Computed values

Q: What does HSE06-D3(BJ)//r²SCAN+rVV10 with a CCSD(T) cluster correction give for the etch step (*Ge)2(*GeF)GeF + MeOH(g) → (*Ge)2(*GeF)Ge(OCH3) + HF(g) (MeOH replacing F) on (2×1)-reconstructed Ge(100) surface with each dimer atom capped by a single F (1.28 nm² surface cell) (remark: not checked against measurements)?
A: The adsorption energy before reaction (negative if bound) is -0.67 eV, the reaction energy (from the separated reactants to the separated products) is -0.11 eV, the reaction energy (from the separated reactants to the adsorbed products, before desorption) is -0.63 eV and the desorption energy of the gaseous product is 0.52 eV.

Task: estimate the rev-vdW-DF2//r²SCAN+rVV10 result for the reaction Si-H* + AlEt3 → Si-Et* + AlHEt2 (ligand's swap with surface hydrogen) on H/Si(100)-(2×1) with one H at each end of every dimer (1.18 nm² supercell) (remark: not checked against measurements).
Answer: adsorption energy before reaction (negative if bound) -0.70 eV, reaction energy (from the separated reactants to the separated products) -0.16 eV, reaction energy (from the separated reactants to the separated products, at the best site found) -0.20 eV, reaction energy (from the separated reactants to the adsorbed products, before desorption) -0.68 eV and desorption energy of the gaseous product 0.53 eV

Task: estimate the rev-vdW-DF2//r²SCAN+rVV10 result for the ligand transfer F* + Hhfac → hfac* + HF, which hands hfac to a top Sn atom (originally bonded to 5 O and 1 F) on fluorinated (110) face of rutile-phase SnO2 carrying 9.3 fluorine atoms per square nanometer (1.29 nm² surface cell) (remark: not checked against measurements; sensitive to the slab's thickness).
Answer: adsorption energy before reaction (negative if bound) -0.46 eV, reaction energy (from the separated reactants to the adsorbed products, before desorption) 0.27 eV and reaction energy (from the separated reactants to the separated products, in the surface's lowest form found) 0.42 eV

Q: What does HSE06-D3(BJ)//r²SCAN+rVV10 give for the reaction O-Pd(acac)* + N2H4 → O-Pd(NHNH2)* + Hacac (co-reactant's ligand exchange; following O-H* + Pd(acac)2 → O-Pd(acac)* + Hacac; the grafted Pd is bonded to one O and one OH of the surface) on α-cristobalite SiO2(101) with 4.9 single silanols per nm² (1.63 nm² cell) (remark: not checked against measurements; includes a rearrangement of the surface)?
A: The adsorption energy before reaction (negative if bound) is -1.72 eV.

Task: estimate the RPBE//r²SCAN+rVV10 result for the etch step *YF3 + HF(g) → *YF3-F + H (on 1 O), where F is shared with Y (HF splitting its H-F bond) on bixbyite Y2O3(111) fluorinated to 9.3 F nm⁻² (1.94 nm² surface cell) (remark: not checked against measurements; the surface has many forms, and lower ones may exist).
Answer: adsorption energy before reaction (negative if bound) -0.39 eV and reaction energy (from the separated reactants to the product) 0.68 eV

Task: estimate the ωB97M-V//r²SCAN+rVV10 result for the ligand transfer F* + SiCl2(CH3)2 → Cl* + SiFCl(CH3)2, which hands Cl to a top Ga atom (originally bonded to 3 N and 3 F) on F-covered GaN(0001) having three F atoms for each four uppermost Ga (1.40 nm² surface cell) (remark: not checked against measurements; other bonds change too; the polar slab has an unscreened field).
Answer: adsorption energy before reaction (negative if bound) -1.36 eV, reaction energy (from the separated reactants to the separated products) -0.82 eV, reaction energy (from the separated reactants to the adsorbed products, before desorption) -2.19 eV and desorption energy of the gaseous product 1.38 eV

Q: What does r²SCAN+rVV10 give for the ligand transfer F* + AlH(CH3)2 → H* + AlF(CH3)2, which hands H to a top Al atom (originally bonded to 5 F) on α-AlF3(01-12) at its fivefold site (1.92 nm² cell) (remark: not checked against measurements)?
A: The adsorption energy before reaction (negative if bound) is -2.55 eV, the reaction energy (from the separated reactants to the separated products) is 0.42 eV, the reaction energy (from the separated reactants to the adsorbed products, before desorption) is -2.10 eV and the desorption energy of the gaseous product is 2.53 eV.

Q: What does RPBE//r²SCAN+rVV10 give for the ligand transfer F* + AlH(CH3)2 → H* + AlF(CH3)2, which hands H to a top Al atom (originally bonded to 4 F and 2 O) on non-crystalline AlOF (1.39 nm² surface cell) (remark: not checked against measurements; one site of one small amorphous model; the starting site has a lower form)?
A: The adsorption energy before reaction (negative if bound) is -0.81 eV, the reaction energy (from the separated reactants to the adsorbed products, before desorption) is -0.57 eV and the reaction energy (from the separated reactants to the separated products, in the surface's lowest form found) is -0.07 eV.

Task: estimate the HSE06-D3(BJ)//r²SCAN+rVV10 result for the reaction O-H* + TiCl4 → O-TiCl3* + HCl (first ligand exchange) on OH-terminated amorphous HfO2 (6.7 OH nm⁻²) (1.19 nm² supercell) (remark: not checked against measurements; one patch of a glass that a learned potential made).
Answer: adsorption energy before reaction (negative if bound) -2.33 eV, reaction energy (from the separated reactants to the separated products) -1.05 eV and reaction energy (from the separated reactants to the separated products, at the best site found) -1.70 eV

Q: What does r²SCAN+rVV10 give for the reaction Zr(NMe2)4 → Zr(NMe2)3* + NMe2* (dissociative adsorption) on clean ZnO(10-10) surface (wurtzite, B4) (1.34 nm² surface cell) (remark: not checked against measurements)?
A: The adsorption energy before reaction (negative if bound) is -4.16 eV, the reaction energy (from the separated reactants to the product) is -4.00 eV and the reaction energy (from the separated reactants to the product, at the best site found) is -4.45 eV.

Q: What does RPBE//r²SCAN+rVV10 give for the etch step (*NH)2(*O)Si(OH) + HF(g) → (*NH)2SiF(OH) + *OH (HF breaking the Si-O back bond, with a neighbouring group of the surface as the proton's relay) on amorphous Si2N2O with 1.7 NH2, 3.4 OH and 3.4 NH per nm² (at the Si that starts bonded to O at 1.62, O at 1.66, N at 1.70 and N at 1.73 Å, whose 1.66 Å bond breaks, 1.18 nm² cell) (remark: not checked against measurements; one patch of a glass that a learned potential made; one site of one small amorphous model; the surface is metastable, as it has a lower form)?
A: The adsorption energy before reaction (negative if bound) is -0.48 eV.

Task: estimate the r²SCAN+rVV10 result for the reaction W(CO)6 → W(CO)5* + CO* (dissociative adsorption) on pristine TiN(100) surface (1.16 nm² surface cell) (remark: not checked against measurements; its electronic state is in doubt).
Answer: adsorption energy before reaction (negative if bound) -1.70 eV and reaction energy (from the separated reactants to the product) -2.57 eV

Q: What does RPBE//r²SCAN+rVV10 give for the etch step HF(g) → F (on 1 W) + H (on 1 N) (HF splitting its H-F bond, starting over W and N) on bare tetragonal W2N(001), of the β-Mo2N type (1.46 nm² surface cell) (remark: not checked against measurements; its electronic state is in doubt; the surface is metastable, as it has a lower form)?
A: The adsorption energy before reaction (negative if bound) is -0.10 eV and the reaction energy (from the separated reactants to the product) is -1.29 eV.

Task: estimate the rev-vdW-DF2//r²SCAN+rVV10 result for the reaction O-H* + SnMe4 → O-SnMe3* + CH4 (first ligand exchange) on hydroxylated Al2O3(0001) of the α phase, with 15.3 bridging OH groups per nm² (1.37 nm² supercell) (remark: not checked against measurements).
Answer: adsorption energy before reaction (negative if bound) -0.45 eV, reaction energy (from the separated reactants to the separated products) -0.85 eV, reaction energy (from the separated reactants to the separated products, at the best site found) -0.92 eV, reaction energy (from the separated reactants to the adsorbed products, before desorption) -1.04 eV and desorption energy of the gaseous product 0.19 eV

Q: What does HSE06-D3(BJ)//r²SCAN+rVV10 give for the ligand transfer Cl* + Hacnac → acnac* + HCl (acnac = 4-iminopent-2-en-2-olate), which hands acnac to a top Cu atom (originally bonded to 3 Cl) on CuCl(110) slab (1.60 nm² surface cell) (remark: not checked against measurements; other bonds change too; the whole slab distorted, so it may not be the real surface)?
A: The adsorption energy before reaction (negative if bound) is -1.02 eV.

Task: estimate the ωB97M-V//r²SCAN+rVV10 result for the ligand transfer F* + BCl3 → Cl* + BFCl2, which hands Cl to a top Li atom (originally bonded to 5 F) on LiF(100) (1.18 nm² cell) (remark: not checked against measurements).
Answer: adsorption energy before reaction (negative if bound) -0.82 eV, reaction energy (from the separated reactants to the separated products) -0.36 eV, reaction energy (from the separated reactants to the adsorbed products, before desorption) -0.66 eV and desorption energy of the gaseous product 0.30 eV